First-principles data

Calculations on SiH2I2 adsorbed on a full inhibitor layer of aniline (bound by aniline → C6H6N* + ½ H2; 4.5 per nm²), less one molecule per cell, on clean (100) surface of TiN (surface cell area 1.78 nm²) with transition-state theory on r2SCAN+rVV10 (remark: not checked against measurements; with estimated vibrations) yield an Arrhenius activation energy for molecular desorption (400 °C) of 0.66 eV, a log10 of the prefactor of molecular desorption in s⁻¹ at 400 °C of 16.7, a log10 of the rate coefficient for molecular desorption in s⁻¹ at 250 °C of 10.3, a log10 of the rate coefficient for molecular desorption in s⁻¹ at 400 °C of 11.8 and a log10 of the rate coefficient for molecular desorption in s⁻¹ at 550 °C of 12.7.
With transition-state theory on rev-vdW-DF2//r2SCAN+rVV10, we obtain for isopropanol adsorbed on amorphous SiO₂ surface with an OH density of 4.1 nm⁻² (surface cell area 1.45 nm²) (remark: not checked against measurements; one patch of a glass that a learned potential made; the slab has a lower form) an Arrhenius activation energy for molecular desorption (250 °C) of 0.95 eV, a log10 of the rate coefficient for molecular desorption in s⁻¹ at 150 °C of 5.9, a log10 of the rate coefficient for molecular desorption in s⁻¹ at 250 °C of 8.1, a log10 of the rate coefficient for molecular desorption in s⁻¹ at 350 °C of 9.6 and a log10 of the rate coefficient for molecular desorption in s⁻¹ at 450 °C of 10.6.
Calculations on bis(ethylcyclopentadienyl)ruthenium adsorbed on a full inhibitor layer of chlorotrimethylsilane (bound by SiMe3Cl → SiC3H8Cl* + ½ H2; 1.9 per nm²) on Ru(0001) (clean surface) (surface cell area 1.57 nm²) with transition-state theory on optB88-vdW//r2SCAN+rVV10 (remark: not checked against measurements; with estimated vibrations) yield an Arrhenius activation energy for molecular desorption (250 °C) of 1.39 eV, a log10 of the rate coefficient for molecular desorption in s⁻¹ at 150 °C of 2.0, a log10 of the rate coefficient for molecular desorption in s⁻¹ at 250 °C of 5.1 and a log10 of the rate coefficient for molecular desorption in s⁻¹ at 350 °C of 7.3.
With transition-state theory on rev-vdW-DF2//r2SCAN+rVV10, we obtain for H2O adsorbed on a full inhibitor layer of methanesulfonic acid (bound by MeSO3H + NH2* → CH3SO3* + NH3; 3.4 per nm²) on amorphous Si₃N₄ with surface densities of 4.3 NH₂ and 4.3 NH per nm² (surface cell area 1.16 nm²) (remark: r2SCAN+rVV10 missed its lab check on layers' densities and losses; one patch of a glass that a learned potential made; the slab has a lower form) an Arrhenius activation energy for molecular desorption (250 °C) of 0.44 eV, a log10 of the rate coefficient for molecular desorption in s⁻¹ at 150 °C of 10.3, a log10 of the rate coefficient for molecular desorption in s⁻¹ at 250 °C of 11.3, a log10 of the rate coefficient for molecular desorption in s⁻¹ at 350 °C of 12.0 and a log10 of the rate coefficient for molecular desorption in s⁻¹ at 450 °C of 12.5.
Calculations on bis(acetylacetonato)dioxomolybdenum adsorbed on amorphous TiO₂ surface with an OH density of 4.1 nm⁻² (surface cell area 1.46 nm²) with transition-state theory on rev-vdW-DF2//r2SCAN+rVV10 (remark: not checked against measurements; a lower, reacted state exists; one patch of a glass that a learned potential made) yield an Arrhenius activation energy for molecular desorption (250 °C) of 1.42 eV, a log10 of the rate coefficient for molecular desorption in s⁻¹ at 150 °C of 3.7, a log10 of the rate coefficient for molecular desorption in s⁻¹ at 250 °C of 6.9, a log10 of the rate coefficient for molecular desorption in s⁻¹ at 350 °C of 9.1 and a log10 of the rate coefficient for molecular desorption in s⁻¹ at 450 °C of 10.6.
With transition-state theory on rev-vdW-DF2//r2SCAN+rVV10, we obtain for tricarbonyl(2,3-dimethylbutadiene)ruthenium adsorbed on amorphous HfO₂ surface with an OH density of 6.7 nm⁻² (surface cell area 1.19 nm²) (remark: not checked against measurements; one patch of a glass that a learned potential made) an Arrhenius activation energy for molecular desorption (250 °C) of 0.75 eV, a log10 of the rate coefficient for molecular desorption in s⁻¹ at 150 °C of 9.4, a log10 of the rate coefficient for molecular desorption in s⁻¹ at 250 °C of 11.1, a log10 of the rate coefficient for molecular desorption in s⁻¹ at 350 °C of 12.2 and a log10 of the rate coefficient for molecular desorption in s⁻¹ at 450 °C of 13.0.
Calculations on Mo(CO)6 adsorbed on amorphous InGaZnO₄ surface with an OH density of 6.9 nm⁻² (surface cell area 1.16 nm²) with transition-state theory on r2SCAN+rVV10 (remark: not checked against measurements; one patch of a glass that a learned potential made; the slab has a lower form) yield an Arrhenius activation energy for molecular desorption (250 °C) of 0.64 eV, a log10 of the prefactor of molecular desorption in s⁻¹ at 250 °C of 17.0, a log10 of the rate coefficient for molecular desorption in s⁻¹ at 150 °C of 9.3, a log10 of the rate coefficient for molecular desorption in s⁻¹ at 250 °C of 10.8, a log10 of the rate coefficient for molecular desorption in s⁻¹ at 350 °C of 11.8 and a log10 of the rate coefficient for molecular desorption in s⁻¹ at 450 °C of 12.5.
With transition-state theory on optB88-vdW//r2SCAN+rVV10, we obtain for MoF6 adsorbed on a full inhibitor layer of (dimethylamino)trimethylsilane (bound by SiMe3(NMe2) + H* → SiC3H9* + C2H7N; 2.7 per nm²), less one molecule per cell, on amorphous Al2O3 with 7.2 OH per nm² (1.11 nm² cell) (remark: not checked against measurements; one patch of a glass that a learned potential made; the slab has a lower form; with estimated vibrations) an Arrhenius activation energy for molecular desorption (400 °C) of 0.92 eV, a log10 of the rate coefficient for molecular desorption in s⁻¹ at 250 °C of 8.9, a log10 of the rate coefficient for molecular desorption in s⁻¹ at 400 °C of 10.9 and a log10 of the rate coefficient for molecular desorption in s⁻¹ at 550 °C of 12.2.
Calculations on bis(ethylbenzene)molybdenum adsorbed on a full inhibitor layer of bis(dimethylamino)dimethylsilane (bound by SiMe2(NMe2)2 → SiC6H17N2* + ½ H2; 2.0 per nm²), less one molecule per cell, on bare Mo(110) (1.54 nm² cell) with transition-state theory on r2SCAN+rVV10 (remark: not checked against measurements; a structure isn't fully relaxed; with estimated vibrations) yield an Arrhenius activation energy for molecular desorption (250 °C) of 2.16 eV, a log10 of the prefactor of molecular desorption in s⁻¹ at 250 °C of 19.1, a log10 of the rate coefficient for molecular desorption in s⁻¹ at 150 °C of -6.7, a log10 of the rate coefficient for molecular desorption in s⁻¹ at 250 °C of -1.8 and a log10 of the rate coefficient for molecular desorption in s⁻¹ at 350 °C of 1.6.
Calculations on tetrakis(dimethylamido)hafnium adsorbed on a full inhibitor layer of methanesulfonic acid (bound by MeSO3H → CH3SO3* + ½ H2; 6.1 per nm²), less one molecule per cell, on W(110) (clean surface) (surface cell area 1.48 nm²) with transition-state theory on optB88-vdW//r2SCAN+rVV10 (remark: not checked against measurements; its electronic state is in doubt; with estimated vibrations) yield an Arrhenius activation energy for molecular desorption (250 °C) of 0.85 eV, a log10 of the rate coefficient for molecular desorption in s⁻¹ at 150 °C of 8.9, a log10 of the rate coefficient for molecular desorption in s⁻¹ at 250 °C of 10.9 and a log10 of the rate coefficient for molecular desorption in s⁻¹ at 350 °C of 12.2.
Calculations on (dimethylamino)trimethylsilane adsorbed on hydroxylated rutile SnO2(110), with 4.7 terminal OH and 4.7 bridging OH per nm² (surface cell area 1.29 nm²) with transition-state theory on rev-vdW-DF2//r2SCAN+rVV10 (remark: not checked against measurements; a lower, reacted state exists; sensitive to the slab's thickness) yield an Arrhenius activation energy for molecular desorption (250 °C) of 0.62 eV, a log10 of the rate coefficient for molecular desorption in s⁻¹ at 150 °C of 10.4, a log10 of the rate coefficient for molecular desorption in s⁻¹ at 250 °C of 11.8 and a log10 of the rate coefficient for molecular desorption in s⁻¹ at 350 °C of 12.7.